Calculated properties

r2SCAN run on Ni₉YSi₃ in C2/m finished: width of hyperbolic range = 0.00 eV, mean interband ε2 from 800 to 2500 nm = 52
r2SCAN run on Cu₁₀MgLa in Pmmm finished: width of hyperbolic range = 0.00 eV, mean interband ε2 from 800 to 2500 nm = 54
r2SCAN run on Sn₃Rh₄Sr₂ in Cmce finished: width of hyperbolic range = 0.00 eV, mean interband ε2 from 800 to 2500 nm = 44
r2SCAN run on ZnPt₄Sr₂Ge₃ in P-4m2 finished: width of hyperbolic range = 0.00 eV, mean interband ε2 from 800 to 2500 nm = 34